- Ti-Ru-Al compound TiRu2Al3 in Pm, no. 6: DFT-HSE06 near-Fermi-level density of states (DOS, window half-width ≈ 0.2 eV) 0.252 states/eV per atom